At the DFT-HSE06 level, a sodium-for-aluminum substitution in zinc-blende AlP (No. 216) shows a ZPL (e⁻ capture at q = -1) of 1.12 eV, a reorganization energy for electron capture by the q = -1 defect of 0.30 eV, an average vibrational quantum for electron capture by a centre of charge -1 of 40 meV, a lower bound on the HR factor for electron capture at charge -1 of 7.5, a classical energy barrier to non-radiative electron capture by the defect in charge state -1 of 0.57 eV and a luminescence band maximum for radiative capture of an electron by the defect with charge -1 of 0.82 eV.
According to DD-RSH-CAM, an aluminum substitutional in C (No. 227) (remark: this method missed its lab check on levels) has a ZPL (e⁻ capture at q = 0) of 4.44 eV, a reorganization energy for electron capture by the q = 0 defect of 0.20 eV, an average vibrational quantum for electron capture by a centre of charge 0 of 146 meV, a lower bound on the HR factor for electron capture at charge 0 of 1.4, a classical energy barrier to non-radiative electron capture by the defect in charge state 0 of 21.99 eV and a luminescence band maximum for radiative capture of an electron by the defect with charge 0 of 4.24 eV.
According to DD-RSH-CAM, a hafnium-for-molybdenum substitution in 3R-MoS₂ has a ZPL (e⁻ capture at q = -1) of 0.80 eV, a reorganization energy for electron capture by the q = -1 defect of 0.03 eV, a luminescence band maximum for radiative capture of an electron by the defect with charge -1 of 0.77 eV and a PL FWHM (300 K, electron capture, initial charge -1) of 0.08 eV.
According to r²SCAN+rVV10 with HSE06 band edges, P on Al's site in AlSb (F-43m) has a ZPL (e⁻ capture at q = +1) of 0.98 eV, a reorganization energy for electron capture by the q = +1 defect of 0.13 eV, an average vibrational quantum for electron capture by a centre of charge +1 of 30 meV, a lower bound on the HR factor for electron capture at charge +1 of 4.5, a classical energy barrier to non-radiative electron capture by the defect in charge state +1 of 1.35 eV and a PL FWHM (300 K, electron capture, initial charge +1) of 0.21 eV.
At the DD-RSH-CAM level, a carbon-for-cadmium substitution in hawleyite (CdS) shows an E_ZPL (hole capture, initial charge +1) of 1.42 eV, a Franck–Condon relaxation energy on hole trapping by the +1 charge state of 0.65 eV, an average vibrational quantum for hole capture by a center of charge +1 of 39 meV, a classical barrier ΔE_b for non-radiative hole capture in the +1 charge state of 0.23 eV, a free-to-bound emission peak (radiative hole capture, initial q = +1) of 0.77 eV and a PL FWHM (300 K, hole capture, initial charge +1) of 0.47 eV.
At the r²SCAN with HSE06 band edges + a polaron self-interaction correction level, a gadolinium-for-magnesium substitution in MgO (remark: this method missed its lab check on levels) shows an E_ZPL (hole capture, initial charge 0) of 6.00 eV, a Franck–Condon relaxation energy on hole trapping by the 0 charge state of 1.18 eV, an average vibrational quantum for hole capture by a center of charge 0 of 82 meV, a lower-bound estimate of the Huang–Rhys parameter S for hole trapping in charge state 0 of 14.5, a classical barrier ΔE_b for non-radiative hole capture in the 0 charge state of 4.90 eV and a PL FWHM (300 K, hole capture, initial charge 0) of 0.76 eV.
According to DFT-HSE06, an arsenic-for-hafnium substitution in HfSiO₄ (No. 141) (remark: a charge may not be stable; this method missed its lab check on levels) has a ZPL (e⁻ capture at q = 0) of 5.23 eV, a reorganization energy for electron capture by the q = 0 defect of 1.15 eV, an average vibrational quantum for electron capture by a centre of charge 0 of 91 meV, a classical energy barrier to non-radiative electron capture by the defect in charge state 0 of 3.60 eV, a luminescence band maximum for radiative capture of an electron by the defect with charge 0 of 4.08 eV and a PL FWHM (300 K, electron capture, initial charge 0) of 0.79 eV.
According to DD-RSH-CAM, a manganese-for-tin substitution in rutile SnO₂ (remark: this method missed its lab check on levels) has an E_ZPL (hole capture, initial charge -1) of 2.39 eV, a Franck–Condon relaxation energy on hole trapping by the -1 charge state of 0.99 eV, an average vibrational quantum for hole capture by a center of charge -1 of 62 meV, a lower-bound estimate of the Huang–Rhys parameter S for hole trapping in charge state -1 of 16.0, a classical barrier ΔE_b for non-radiative hole capture in the -1 charge state of 0.49 eV and a free-to-bound emission peak (radiative hole capture, initial q = -1) of 1.40 eV.
At the DD-RSH-CAM level, Hf on Mg's site in rutile MgF2 (P42/mnm) shows an E_ZPL (hole capture, initial charge +1) of 9.30 eV, a Franck–Condon relaxation energy on hole trapping by the +1 charge state of 1.79 eV, an average vibrational quantum for hole capture by a center of charge +1 of 64 meV, a lower-bound estimate of the Huang–Rhys parameter S for hole trapping in charge state +1 of 27.8, a classical barrier ΔE_b for non-radiative hole capture in the +1 charge state of 7.87 eV and a free-to-bound emission peak (radiative hole capture, initial q = +1) of 7.51 eV.
According to r²SCAN with HSE06 band edges, nickel at an interstitial site in tetragonal BaTiO₃ (remark: the perfect host is probably unstable at 0 K; a lower state may be missing) has a ZPL (e⁻ capture at q = +3) of 2.45 eV, a reorganization energy for electron capture by the q = +3 defect of 0.82 eV, an average vibrational quantum for electron capture by a centre of charge +3 of 71 meV, a lower bound on the HR factor for electron capture at charge +3 of 11.4, a classical energy barrier to non-radiative electron capture by the defect in charge state +3 of 0.82 eV and a PL FWHM (300 K, electron capture, initial charge +3) of 0.61 eV.
According to DFT-HSE06, a titanium-for-aluminum substitution in CuAu-ordered GaAlAs₂ (No. 115) (alloy with an ordered atomic arrangement) (remark: this method missed its lab check on levels) has a ZPL (e⁻ capture at q = +1) of 1.37 eV, a reorganization energy for electron capture by the q = +1 defect of 0.13 eV, an average vibrational quantum for electron capture by a centre of charge +1 of 30 meV, a lower bound on the HR factor for electron capture at charge +1 of 4.4, a classical energy barrier to non-radiative electron capture by the defect in charge state +1 of 2.95 eV and a luminescence band maximum for radiative capture of an electron by the defect with charge +1 of 1.24 eV.
According to DD-RSH-CAM, nitrogen at an interstitial site in ZnTe (remark: a lower state may be missing; this method missed its lab check on levels) has an E_ZPL (hole capture, initial charge -1) of 1.42 eV, a Franck–Condon relaxation energy on hole trapping by the -1 charge state of 0.58 eV, an average vibrational quantum for hole capture by a center of charge -1 of 24 meV, a lower-bound estimate of the Huang–Rhys parameter S for hole trapping in charge state -1 of 24.5, a classical barrier ΔE_b for non-radiative hole capture in the -1 charge state of 0.30 eV and a free-to-bound emission peak (radiative hole capture, initial q = -1) of 0.83 eV.
At the DD-RSH-CAM level, H on C's site in B4C (Cm) (on the 2a site with 4 B neighbours at a mean 1.56 Å) (remark: this method missed its lab check on levels) shows a ZPL (e⁻ capture at q = 0) of 2.98 eV, a reorganization energy for electron capture by the q = 0 defect of 0.59 eV, an average vibrational quantum for electron capture by a centre of charge 0 of 86 meV, a lower bound on the HR factor for electron capture at charge 0 of 6.8, a classical energy barrier to non-radiative electron capture by the defect in charge state 0 of 2.45 eV and a luminescence band maximum for radiative capture of an electron by the defect with charge 0 of 2.40 eV.
At the r²SCAN with HSE06 band edges level, a titanium-for-beryllium substitution in bromellite (BeO) (remark: this method missed its lab check on levels) shows an E_ZPL (hole capture, initial charge 0) of 5.57 eV, a Franck–Condon relaxation energy on hole trapping by the 0 charge state of 1.15 eV, an average vibrational quantum for hole capture by a center of charge 0 of 103 meV, a lower-bound estimate of the Huang–Rhys parameter S for hole trapping in charge state 0 of 11.2, a classical barrier ΔE_b for non-radiative hole capture in the 0 charge state of 4.23 eV and a PL FWHM (300 K, hole capture, initial charge 0) of 0.83 eV.
At the r²SCAN with HSE06 band edges level, chromium at an interstitial site in FeSi-type RuSi (No. 198) (remark: an unsure finite-size correction; a lower state may be missing; this method missed its lab check on levels) shows a ZPL (e⁻ capture at q = +3) of 0.37 eV, a reorganization energy for electron capture by the q = +3 defect of 0.01 eV and a PL FWHM (300 K, electron capture, initial charge +3) of 0.05 eV.
At the DD-RSH-CAM level, sodium at an interstitial site in Pb₂ZrTiO₆ (No. 160) (remark: a lower state may be missing; this method missed its lab check on levels) shows an E_ZPL (hole capture, initial charge 0) of 3.11 eV, a Franck–Condon relaxation energy on hole trapping by the 0 charge state of 1.04 eV, an average vibrational quantum for hole capture by a center of charge 0 of 80 meV, a classical barrier ΔE_b for non-radiative hole capture in the 0 charge state of 1.03 eV, a free-to-bound emission peak (radiative hole capture, initial q = 0) of 2.07 eV and a PL FWHM (300 K, hole capture, initial charge 0) of 0.71 eV.
According to r²SCAN+rVV10 with HSE06 band edges, a chromium-for-indium substitution in InP (remark: this method missed its lab check on levels) has a ZPL (e⁻ capture at q = +1) of 0.92 eV.
According to DFT-HSE06, a silver substitutional in Si has an E_ZPL (hole capture, initial charge -1) of 0.75 eV.
At the r²SCAN with HSE06 band edges level, P on Nb's site in B-Nb2O5 (C2/c) shows an E_ZPL (hole capture, initial charge -2) of 3.63 eV, a Franck–Condon relaxation energy on hole trapping by the -2 charge state of 0.85 eV, an average vibrational quantum for hole capture by a center of charge -2 of 85 meV, a lower-bound estimate of the Huang–Rhys parameter S for hole trapping in charge state -2 of 10.0, a classical barrier ΔE_b for non-radiative hole capture in the -2 charge state of 2.27 eV and a PL FWHM (300 K, hole capture, initial charge -2) of 0.66 eV.
At the DFT-HSE06 level, interstitial Ti in α-AlF3 (R-3c) (remark: a lower state may be missing; this method missed its lab check on levels) shows a ZPL (e⁻ capture at q = +3) of 6.94 eV, a reorganization energy for electron capture by the q = +3 defect of 1.67 eV, an average vibrational quantum for electron capture by a centre of charge +3 of 69 meV, a lower bound on the HR factor for electron capture at charge +3 of 24.3, a classical energy barrier to non-radiative electron capture by the defect in charge state +3 of 4.17 eV and a luminescence band maximum for radiative capture of an electron by the defect with charge +3 of 5.27 eV.
At the DFT-HSE06 level, arsenic at an interstitial site in ceria (CeO₂) (No. 225) (remark: a lower state may be missing; this method missed its lab check on levels) shows an E_ZPL (hole capture, initial charge +2) of 2.80 eV, a Franck–Condon relaxation energy on hole trapping by the +2 charge state of 0.86 eV, an average vibrational quantum for hole capture by a center of charge +2 of 67 meV, a lower-bound estimate of the Huang–Rhys parameter S for hole trapping in charge state +2 of 12.9, a classical barrier ΔE_b for non-radiative hole capture in the +2 charge state of 1.08 eV and a free-to-bound emission peak (radiative hole capture, initial q = +2) of 1.93 eV.
According to DFT-HSE06, boron at an interstitial site in Si₂CN₄ (No. 41) (remark: a lower state may be missing; this method missed its lab check on levels) has an E_ZPL (hole capture, initial charge 0) of 2.94 eV, a Franck–Condon relaxation energy on hole trapping by the 0 charge state of 1.89 eV, an average vibrational quantum for hole capture by a center of charge 0 of 103 meV, a lower-bound estimate of the Huang–Rhys parameter S for hole trapping in charge state 0 of 18.3 and a classical barrier ΔE_b for non-radiative hole capture in the 0 charge state of 0.15 eV.
At the DFT-HSE06 level, molybdenum at an interstitial site in ferroelectric LiTaO₃ (remark: a lower state may be missing; the guest may have taken a host atom's site; this method missed its lab check on levels) shows a ZPL (e⁻ capture at q = +5) of 2.84 eV, a reorganization energy for electron capture by the q = +5 defect of 1.14 eV, an average vibrational quantum for electron capture by a centre of charge +5 of 80 meV, a lower bound on the HR factor for electron capture at charge +5 of 14.3, a classical energy barrier to non-radiative electron capture by the defect in charge state +5 of 0.63 eV and a luminescence band maximum for radiative capture of an electron by the defect with charge +5 of 1.69 eV.
At the DD-RSH-CAM level, an antimony-for-boron substitution in zinc-blende BP (No. 216) shows an E_ZPL (hole capture, initial charge +1) of 1.07 eV, a Franck–Condon relaxation energy on hole trapping by the +1 charge state of 0.06 eV, a free-to-bound emission peak (radiative hole capture, initial q = +1) of 1.01 eV and a PL FWHM (300 K, hole capture, initial charge +1) of 0.13 eV.